Relaxed structures from a DFT study of Hf on In's site near the interface of amorphous HfO2 on amorphous In2O3

They can include metastable forms and reference structures, such as a clean host or a free molecule. Learned potentials proposed many of the starting structures, and made any amorphous part.

A periodic cell (Hf41In51O158, net moment 1 μB), relaxed in HSE06:
250
Lattice="11 0 0 0 11 0 0 0 26.2338" pbc="T T T"
O 10.868 9.499 0.005
Hf 7.713 8.13 0.228
Hf 5.563 5.51 0.296
O 9.512 7.182 0.304
O 5.784 9.486 0.286
O 10.959 4.545 0.383
In 1.781 5.654 0.532
O 3.861 6.456 0.492
O 1.016 0.849 0.586
In 9.809 0.231 0.678
O 7.702 0.878 0.765
O 2.673 3.671 0.983
O 2.735 9.699 1.118
In 4.24 8.302 1.349
In 5.688 0.369 1.41
In 0.713 2.902 1.419
O 3.744 1.299 1.608
O 6.461 7.152 1.566
O 8.64 9.376 1.657
O 9.861 1.985 1.947
In 10.742 8.317 1.875
In 7.894 2.884 2.034
O 1.507 7.184 2.035
O 5.557 4.636 2.078
In 2.078 0.169 2.461
O 6.078 2.045 2.644
In 4.191 3.099 2.676
O 0.921 4.699 2.881
O 0.211 10.127 3.04
O 8.172 4.721 3.144
O 1.286 1.947 3.308
In 7.487 9.336 3.333
O 5.601 10.24 3.253
In 6.323 6.07 3.419
O 4.279 7.53 3.355
In 10.113 5.366 3.579
In 2.365 6.457 3.74
O 10.05 7.448 3.705
In 10.228 1.537 4.008
O 8.204 2.075 4.102
O 3.471 4.551 4.11
O 7.173 7.663 4.387
O 2.64 10.607 4.524
In 6.294 1.016 4.61
In 1.592 3.603 4.608
O 4.312 2.069 4.65
In 4.208 9.105 4.815
O 10.412 3.501 4.91
O 7.882 10.539 4.949
In 0.752 9.608 5.013
O 2.224 8.074 5.198
In 8.078 3.799 5.286
O 6.289 5.14 5.372
O 1.308 5.614 5.501
In 8.911 7.579 5.56
O 10.684 0.499 5.723
O 9.183 5.559 5.681
In 4.742 3.767 5.817
O 5.055 10.741 6.142
In 3.191 0.915 6.151
O 6.654 2.511 6.232
O 1.816 2.586 6.415
O 10.317 8.914 6.447
O 4.564 7.989 6.631
In 8.963 10.581 6.689
In 10.802 4.844 6.796
In 2.594 6.787 6.902
O 7.55 7.918 7.112
O 4.102 5.263 7.186
In 5.934 6.408 7.178
O 4.206 2.392 7.479
In 0.323 1.628 7.571
O 9.85 3.192 7.735
O 1.859 10.96 7.67
In 6.032 1.471 7.937
In 5.644 9.431 7.873
O 1.498 5.055 8.098
O 7.373 10.801 8.079
O 10.069 0.151 8.443
O 9.835 6.12 8.427
O 1.555 7.758 8.417
In 2.953 3.688 8.523
O 7.165 5.208 8.601
In 0.426 9.462 8.565
In 8.166 7.347 9.021
O 4.672 10.991 9.013
O 5.937 7.73 9.079
In 9.002 4.292 9.287
O 1.539 2.21 9.364
In 0.641 6.226 9.544
In 2.695 0.416 9.658
O 9.64 8.826 9.667
O 6.54 2.254 9.771
O 4.079 4.322 10.085
In 8.591 10.735 10.061
In 6.088 4.305 10.182
O 10.67 4.579 10.487
O 1.397 9.997 10.474
O 6.668 9.944 10.767
In 5.561 0.732 10.944
In 0.462 2.777 11.115
O 7.988 7.228 11.123
O 9.775 1.289 11.183
O 7.984 4.175 11.212
In 5.736 7.948 11.17
O 3.648 7.38 11.27
O 3.613 1.154 11.406
O 0.637 7.069 11.416
O 5.846 5.814 11.688
In 9.782 8.143 11.728
In 2.082 8.577 11.842
O 1.967 4.277 11.884
In 3.772 5.37 11.95
O 8.956 10.031 12.172
In 8.352 2.506 12.403
O 6.85 1.069 12.492
O 1.049 1.493 12.719
In 7.745 5.778 12.689
In 0.309 5.325 12.773
Hf 10.53 0.1 12.977
O 10.278 3.541 12.967
In 3.037 2.368 13.078
O 4.612 3.665 13.109
O 5.838 8.635 13.196
O 0.192 9.138 13.171
O 9.607 6.692 13.29
In 7.206 10.174 13.338
O 3.102 9.05 13.557
O 9.297 1.372 13.986
O 7.301 3.451 14.105
O 4.063 6.032 14.171
O 1.652 3.752 14.403
O 6.88 5.97 14.547
O 0.908 6.358 14.507
O 3.631 1.016 14.612
Hf 0.144 2.53 14.674
Hf 4.496 8.053 14.729
Hf 5.489 4.317 14.786
In 2.214 10.419 14.803
O 0.414 0.4 14.89
Hf 10.493 7.847 14.943
O 8.773 9.065 14.911
O 6.949 0.299 15.178
Hf 2.465 5.432 15.489
Hf 7.952 2.191 15.592
O 9.715 3.546 15.682
O 1.099 8.77 15.7
O 6.087 8.32 15.887
O 3.684 3.862 15.957
O 3.825 9.737 16.055
Hf 4.923 0.601 16.176
O 5.937 2.591 16.201
O 9.377 6.483 16.225
O 3.286 7.165 16.288
Hf 7.253 6.862 16.393
O 9.17 0.912 16.604
O 0.955 2.235 16.603
Hf 8.197 10.112 16.586
O 5.783 5.391 16.659
O 10.182 9.714 17.223
Hf 9.419 4.701 17.278
O 1.71 4.992 17.318
Hf 2.261 8.527 17.344
O 8.018 3.238 17.45
Hf 0.05 0.658 17.534
O 6.248 10.657 17.457
O 3.716 1.169 17.639
Hf 2.586 3.067 17.618
O 7.972 8.369 17.737
O 1.658 10.433 17.822
Hf 6.244 4.018 17.97
O 0.676 7.464 18.125
O 7.698 5.629 18.216
O 4.412 3.445 18.54
O 10.615 4.413 18.785
Hf 10.003 8.587 18.894
O 8.398 10.424 18.898
O 1.5 1.618 19.008
O 10.074 1.536 19.104
Hf 6.549 9.67 19.134
O 3.19 9.001 19.176
Hf 1.214 5.79 19.335
Hf 2.946 0.125 19.371
O 5.861 7.815 19.367
O 2.135 3.858 19.599
O 3.145 6.23 19.564
O 9.034 7.185 19.948
O 4.969 10.709 19.924
O 6.154 4.46 20.054
Hf 0.252 2.902 20.15
Hf 7.154 6.382 20.209
O 10.525 9.914 20.281
Hf 8.911 0.596 20.484
Hf 4.101 3.655 20.504
Hf 4.022 7.64 20.49
O 7.203 1.796 20.648
O 0.469 7.432 20.597
O 3.692 1.69 20.786
O 7.148 10.231 21.108
O 0.304 4.898 21.159
O 1.962 10.712 21.226
O 8.431 5.12 21.313
O 9.594 2.466 21.384
O 5.477 6.631 21.493
Hf 5.62 0.767 21.552
Hf 0.866 9.069 21.746
Hf 9.904 6.519 21.843
Hf 7.447 3.487 21.868
O 1.107 2.449 21.996
O 3.198 4.691 21.965
O 7.792 7.574 22.032
O 2.786 8.041 22.03
O 5.373 2.86 22.15
O 9.31 0.098 22.417
O 10.015 8.5 22.646
Hf 2.482 1.054 22.818
O 4.264 10.932 22.756
Hf 8.029 9.536 22.905
Hf 1.33 4.434 22.994
O 0.699 6.461 23.142
O 6.454 4.783 23.209
Hf 10.233 1.757 23.315
Hf 6.44 6.809 23.37
O 6.782 0.311 23.566
O 8.215 2.774 23.551
Hf 4.434 4.378 23.607
O 6.138 8.833 23.656
O 0.827 0.575 23.829
O 3.003 2.806 23.812
O 1.153 9.018 23.831
O 9.29 6.245 23.922
O 10.774 3.629 23.986
O 4.536 6.422 23.962
Hf 2.603 7.296 24.009
O 2.491 5.207 24.489
Hf 5.016 10.303 24.567
Hf 10.46 7.863 24.695
O 8.571 8.986 24.805
O 3.138 0.441 24.882
O 3.494 8.916 24.931
O 9.367 1.113 25.06
Hf 7.43 1.74 25.124
In 9.4 4.674 25.285
O 6.899 6.557 25.384
O 4.968 3.882 25.503
Hf 1.755 10.122 25.548
O 5.472 1.133 25.608
O 1.241 7.312 25.588
In 3.538 2.254 25.881
O 7.842 3.587 26.2

A periodic cell (Hf81In103O316, charge +1), relaxed in HSE06:
500
Lattice="11 11 0 -11 11 0 0 0 26.2338" pbc="T T T"
O -0.133 9.497 0.009
O -0.116 20.494 0.037
Hf -3.279 8.126 0.222
Hf -5.445 5.508 0.306
O -1.482 7.175 0.3
Hf 7.722 8.113 0.256
O -5.203 9.475 0.289
O 5.779 9.465 0.316
Hf -5.423 16.506 0.348
O -1.476 18.174 0.323
O -0.034 4.541 0.393
O -0.008 15.533 0.398
In 1.788 5.653 0.529
O 3.872 6.442 0.532
O 3.858 17.458 0.514
In -1.181 11.231 0.649
O -9.963 11.847 0.593
O 1.024 11.853 0.585
In 1.789 16.664 0.58
In 9.826 11.223 0.682
O -3.278 11.862 0.75
O 7.723 11.861 0.777
O 2.693 3.666 0.991
O 2.702 14.665 1.003
O -8.238 9.704 1.126
O 2.711 9.699 1.109
In 0.734 2.898 1.419
In -6.747 8.299 1.376
In 4.213 8.309 1.351
In -5.29 11.357 1.394
In 5.711 11.356 1.427
In 0.742 13.894 1.425
O 6.51 7.118 1.624
O -4.534 7.158 1.59
O -7.228 12.297 1.61
O 3.764 12.283 1.625
O 8.643 9.346 1.703
O -2.358 9.355 1.67
In -0.263 8.317 1.877
O -1.121 12.963 1.938
In -0.265 19.31 1.909
O -1.114 1.974 1.954
O 1.483 7.169 2.046
In -3.074 13.873 2.041
In 7.915 13.855 2.037
O -5.398 15.605 2.12
O 5.55 15.635 2.093
O 1.521 18.218 2.07
In -8.903 11.165 2.461
In 2.087 11.163 2.459
O -4.887 13.015 2.644
O 6.093 13.043 2.657
In -6.788 14.09 2.682
In 4.192 14.088 2.697
O 0.939 4.689 2.885
O 0.986 15.734 2.901
O -2.698 15.743 2.96
O 0.221 10.124 3.058
O 0.223 21.138 3.061
O -2.813 4.692 3.152
O 1.319 1.942 3.313
O 4.194 7.627 3.348
In -3.533 9.291 3.323
O -5.401 10.225 3.256
O 5.643 10.245 3.284
O 1.323 12.954 3.307
In -4.641 6.035 3.425
O -6.736 7.531 3.382
In 7.484 9.261 3.374
In -4.405 16.929 3.43
In -0.871 5.349 3.57
In -0.844 16.337 3.626
In 2.381 6.475 3.749
O -0.965 7.428 3.702
In 2.353 17.451 3.782
O -0.91 18.443 3.768
In -0.738 1.516 4.004
In -0.745 12.512 3.973
O 3.489 4.546 4.12
O 8.229 13.035 4.11
O -2.77 13.096 4.141
O 3.484 15.54 4.156
O -3.833 7.638 4.41
O 7.214 7.593 4.449
O -8.349 10.593 4.534
O 2.648 10.605 4.531
In 1.607 3.605 4.61
In -4.686 12.008 4.589
In 6.319 11.99 4.612
O -6.669 13.059 4.651
O 4.335 13.057 4.666
In 1.589 14.612 4.65
In -6.796 9.089 4.838
In 4.211 9.11 4.842
O -0.576 3.489 4.893
O -3.124 10.514 4.93
O -0.548 14.461 4.856
In 0.769 9.605 5.028
O 7.899 10.491 4.97
In 0.767 20.593 5.021
O 2.219 8.073 5.249
In -2.885 3.76 5.295
O 2.231 19.061 5.256
O -4.681 5.114 5.386
O -4.599 16.044 5.409
O 1.331 5.605 5.508
In -2.083 7.548 5.564
In -2.735 14.616 5.588
O 1.286 16.604 5.554
In -2.029 18.536 5.639
O -0.297 0.493 5.727
O -1.799 5.535 5.68
O -0.32 11.479 5.697
O -1.798 16.504 5.657
In -6.219 14.764 5.801
In 4.758 14.761 5.831
In -7.823 11.917 6.148
O -5.951 10.74 6.166
O 5.076 10.734 6.161
In 3.211 11.901 6.153
O 6.675 13.487 6.235
O -4.342 13.421 6.251
O 1.799 2.574 6.413
O -0.693 8.9 6.428
O 1.828 13.558 6.431
O -0.64 19.921 6.467
O -6.411 7.985 6.642
O 4.604 7.977 6.63
In -2.041 10.559 6.662
In 8.991 10.571 6.693
In -0.178 4.842 6.805
In 2.621 6.774 6.925
In -0.237 15.928 6.949
In 2.579 17.764 6.973
In 5.993 6.386 7.149
O -3.438 7.899 7.117
O 4.144 5.257 7.182
In -5.049 6.402 7.174
O 7.595 7.871 7.167
O 4.13 16.261 7.21
In 0.316 12.614 7.522
O -6.811 13.4 7.463
O 4.216 13.384 7.48
O -1.362 14.13 7.469
In 0.329 1.608 7.591
O 1.855 10.934 7.631
O -1.167 3.181 7.693
O -9.124 10.949 7.682
In -5.351 9.423 7.869
In 5.701 9.377 7.92
In -5.021 12.428 7.918
In 6.027 12.431 7.918
O 1.511 5.049 8.108
O -3.623 10.792 8.062
O 7.387 10.79 8.058
O 1.539 16.02 8.121
O -0.943 17.399 8.272
O -1.173 6.122 8.413
O 1.531 7.719 8.408
O -0.909 11.138 8.388
O 10.092 11.123 8.442
In 2.961 3.684 8.534
In 2.95 14.636 8.55
O -3.865 5.206 8.613
In 0.419 9.427 8.565
O -3.717 16.128 8.592
O 1.652 18.722 8.552
In 0.409 20.356 8.595
In -2.817 7.367 9.041
O -6.31 11.007 9.031
O 4.665 10.969 8.986
In -2.73 18.145 9.042
O 5.932 7.629 9.07
O -5.046 7.758 9.091
In -2.039 4.281 9.244
O 1.538 2.223 9.372
O 1.501 13.175 9.362
In -2.267 14.531 9.379
In 0.634 6.194 9.579
In 2.678 11.387 9.627
O -1.378 8.851 9.651
In -8.323 11.416 9.666
O 6.546 13.236 9.745
O -4.392 13.378 9.651
In 0.658 17.082 9.658
O -1.391 19.837 9.684
In 8.598 10.719 10.044
In -2.388 10.819 10.009
O 4.06 4.319 10.114
O 4.065 15.207 10.142
O -0.543 15.395 10.086
In 6.069 15.286 10.2
In -4.946 15.473 10.178
O -0.396 4.553 10.424
O 1.419 9.955 10.419
O -9.627 10.021 10.491
O -1.663 12.809 10.626
O 6.653 9.929 10.669
O -4.297 10.01 10.811
In 5.569 11.707 10.915
In -5.407 11.81 10.916
In 0.462 2.847 11.134
O -3.039 7.292 11.142
In 5.715 7.985 11.147
In 0.375 13.861 11.104
O -3.031 18.236 11.128
O -1.229 1.314 11.171
O -3.044 4.185 11.208
In -5.287 7.957 11.166
O -7.372 7.395 11.254
O 3.61 7.43 11.254
O -3.164 15.228 11.318
O 0.563 7.105 11.409
O 3.61 12.094 11.384
O -7.363 12.207 11.37
O 0.533 18.128 11.427
O 1.733 15.663 11.547
O -5.19 5.813 11.681
O 5.779 5.904 11.719
O 1.865 4.471 11.83
In -1.247 8.226 11.776
In -1.271 19.186 11.754
In 2.049 19.572 11.825
In 2.039 8.591 11.869
In 3.708 16.378 11.929
In 3.72 5.424 11.975
O -1.924 10.234 12.037
O 8.932 10.079 12.168
In 8.339 13.513 12.39
In -2.694 13.563 12.448
O -4.198 12.135 12.509
O 6.839 12.051 12.475
O 1.067 1.541 12.696
In -3.281 5.814 12.687
O 0.97 12.559 12.735
In -3.298 16.839 12.715
In 0.242 5.417 12.859
O -0.745 14.652 12.887
In 0.289 16.444 12.891
O -0.735 3.583 12.966
Hf 10.534 11.137 12.953
In 3.045 13.221 13.071
In -7.94 13.35 13.096
O -6.43 14.705 13.116
O 4.475 14.667 13.092
O -5.167 8.671 13.154
O 5.841 8.665 13.187
In -3.763 10.21 13.221
O 0.171 20.185 13.2
O -1.457 6.73 13.32
O 0.223 9.009 13.256
In -0.498 10.951 13.338
In 7.217 10.185 13.391
O -1.431 17.767 13.357
O -7.908 9.057 13.532
O 3.127 9.082 13.554
O 9.296 12.402 13.978
O -1.699 12.532 14.017
O 7.239 14.423 14.088
O 4.033 17.059 14.146
O 4.018 6.065 14.174
O -3.746 14.454 14.181
O 1.633 14.881 14.232
O 1.657 3.781 14.366
O -4.195 5.944 14.54
O -7.366 12.018 14.611
O 3.675 11.992 14.616
Hf 0.14 13.623 14.606
O -4.173 16.995 14.565
O 0.867 17.431 14.622
Hf 0.144 2.566 14.666
O 0.809 6.373 14.658
Hf -6.49 8.093 14.695
Hf 4.501 8.063 14.73
O -2.231 9.251 14.66
In -8.783 10.428 14.793
In 2.262 10.419 14.843
Hf -5.536 15.322 14.813
Hf 5.439 15.3 14.766
O 0.427 0.442 14.862
O 8.738 9.14 14.889
Hf -0.535 18.949 15.01
Hf -0.524 7.968 15.091
O -4.08 11.325 15.146
O 0.525 11.518 15.13
O 6.942 11.328 15.199
Hf 2.441 5.454 15.511
Hf 2.47 16.483 15.495
Hf -3.038 13.186 15.624
Hf 7.949 13.207 15.59
O -1.297 3.57 15.677
O 1.203 8.798 15.702
O -1.289 14.605 15.662
O 1.129 19.822 15.71
O -4.828 8.372 15.791
O 6.096 8.348 15.885
O 3.63 14.853 15.921
O 3.667 3.866 15.961
O -7.147 9.745 16.031
O 3.851 9.743 16.099
O -1.737 6.495 16.239
Hf -6.065 11.615 16.175
Hf 4.938 11.599 16.215
O 5.922 13.599 16.215
O 3.308 7.161 16.318
O -5.065 13.589 16.257
O -1.66 17.531 16.252
O 3.326 18.195 16.28
Hf -3.822 6.813 16.403
Hf -3.776 17.867 16.422
Hf -2.892 10.046 16.472
O 0.948 2.252 16.599
Hf 8.18 10.133 16.602
O -1.838 11.803 16.594
O 9.171 11.919 16.605
O 0.919 13.42 16.6
O -5.277 5.355 16.659
O -5.223 16.378 16.686
O -0.944 9.326 16.893
O -0.831 20.679 17.172
Hf -1.596 4.713 17.285
O 1.711 4.987 17.338
Hf -1.579 15.731 17.282
O 1.76 16.055 17.345
O -2.982 3.238 17.45
Hf 2.273 8.509 17.382
Hf 0.104 11.753 17.406
Hf 2.274 19.536 17.353
Hf 0.057 0.669 17.522
O -4.747 10.67 17.455
O 6.264 10.69 17.492
O -2.947 14.234 17.471
Hf 2.59 3.072 17.632
O -7.283 12.166 17.645
O 3.678 12.159 17.632
Hf 2.587 14.119 17.635
O -3.167 8.347 17.732
O 7.943 8.383 17.751
O -9.35 10.435 17.832
O 1.526 10.4 17.879
Hf -4.741 14.998 17.988
Hf 6.238 14.999 17.979
O 0.67 7.454 18.121
O 0.68 18.489 18.133
O -3.346 5.611 18.225
O -3.306 16.627 18.234
O 4.412 14.429 18.55
O -6.584 14.45 18.553
O -0.394 4.413 18.789
Hf -1.074 8.591 18.803
O -2.504 10.346 18.816
O -0.367 15.44 18.778
O 8.424 10.412 18.905
O 1.514 12.664 18.949
Hf -1.009 19.602 18.896
O 1.508 1.627 19.002
O -0.899 12.534 19.044
O -0.916 1.527 19.104
Hf -4.414 9.649 19.107
O -7.81 9.008 19.181
O 3.193 9.036 19.188
Hf 6.559 9.669 19.156
Hf 1.208 5.792 19.347
O -5.151 7.821 19.391
O 5.861 7.819 19.373
Hf -8.04 11.126 19.374
Hf 2.926 11.143 19.378
Hf 1.223 16.816 19.355
O 3.135 6.267 19.547
O 2.142 3.864 19.618
O 2.142 14.883 19.619
O 3.155 17.25 19.589
O -1.952 7.174 19.902
O -6.011 10.684 19.925
O 4.969 10.72 19.927
O -1.965 18.198 19.956
Hf 0.253 13.914 20.129
O -4.837 15.449 20.074
O 6.144 15.452 20.067
Hf 0.258 2.9 20.153
Hf -3.85 6.377 20.213
O -0.484 9.87 20.238
Hf -3.843 17.381 20.225
O -0.472 20.913 20.291
Hf -2.04 11.566 20.43
Hf -6.969 7.66 20.513
Hf 4.024 7.651 20.495
Hf 8.927 11.589 20.496
Hf -6.89 14.639 20.518
Hf 4.105 14.656 20.519
O 0.496 7.39 20.631
O -3.772 12.772 20.618
O 0.474 18.433 20.618
O 7.213 12.787 20.657
O -7.298 12.676 20.787
O 3.68 12.689 20.795
O -3.789 10.217 21.054
O 7.156 10.223 21.118
O 0.301 4.879 21.174
O -9.033 10.709 21.232
O 1.939 10.727 21.216
O 0.301 15.899 21.168
O -2.567 5.11 21.299
O -1.39 13.445 21.344
O -2.56 16.116 21.314
O -1.392 2.452 21.391
O -5.52 6.626 21.51
O 5.478 6.641 21.499
Hf -5.349 11.748 21.539
Hf 5.622 11.762 21.557
Hf 0.85 9.065 21.719
Hf -1.089 6.507 21.833
Hf -3.55 14.473 21.843
Hf 0.87 20.072 21.763
Hf 7.451 14.48 21.874
Hf -1.092 17.516 21.857
O 1.119 2.442 22.002
O 3.212 4.688 21.975
O -3.195 7.56 22.012
O 2.784 8.05 22.03
O 1.108 13.448 21.989
O 3.206 15.69 21.978
O -5.609 13.835 22.147
O -3.201 18.563 22.051
O 2.787 19.045 22.053
O 5.376 13.85 22.155
O -1.653 11.083 22.376
O 9.317 11.089 22.43
O -0.983 8.486 22.636
O -6.72 10.925 22.749
O -0.982 19.496 22.665
O 4.266 10.923 22.761
Hf -8.5 12.047 22.818
Hf 2.487 12.056 22.818
Hf -2.949 9.531 22.882
Hf 8.037 9.527 22.924
Hf 1.337 4.424 23.003
Hf 1.333 15.43 23.001
O -4.538 4.772 23.215
O 0.685 6.441 23.169
O -4.544 15.776 23.203
O 0.701 17.453 23.159
Hf -0.75 1.746 23.319
Hf -0.758 12.752 23.285
Hf -4.539 6.798 23.375
Hf 6.439 6.802 23.385
O -4.201 11.294 23.527
O -2.774 13.749 23.516
O -4.846 8.824 23.638
O 6.787 11.305 23.575
O 8.226 13.767 23.557
Hf -6.558 15.38 23.624
Hf 4.437 15.376 23.62
O 6.146 8.829 23.672
O 1.144 9.013 23.82
O -10.156 11.564 23.833
O 0.837 11.577 23.835
O -7.981 13.803 23.821
O 3.01 13.801 23.821
O -1.727 6.232 23.918
O -1.705 17.239 23.944
O 1.154 20.008 23.853
O -0.212 3.615 24
O 4.531 6.426 23.958
Hf 2.602 7.299 24.001
O -0.224 14.619 23.986
O 4.555 17.416 23.986
Hf 2.611 18.285 24.026
O 2.497 5.206 24.5
O 2.503 16.2 24.493
Hf -5.972 10.29 24.552
Hf 5.02 10.298 24.574
Hf -0.534 7.845 24.688
Hf -0.533 18.855 24.715
O -2.424 8.972 24.793
O 8.577 8.98 24.83
O -7.495 8.912 24.935
O 3.493 8.913 24.933
O -7.846 11.435 24.884
O 3.15 11.439 24.89
O -1.626 12.091 25.028
O 9.381 12.103 25.066
Hf -3.55 12.736 25.106
Hf 7.446 12.728 25.128
In -1.591 4.663 25.285
In -1.572 15.667 25.304
O -4.102 6.55 25.401
O -4.118 17.557 25.408
Hf 1.75 10.123 25.531
O -6.018 14.892 25.526
O 4.979 14.876 25.517
O 1.251 7.319 25.593
Hf -9.229 10.117 25.553
O -5.506 12.121 25.59
O 5.489 12.119 25.627
O 1.251 18.3 25.608
In -7.441 13.249 25.881
In 3.555 13.245 25.893
O -3.138 3.568 26.211
O -3.128 14.555 26.182
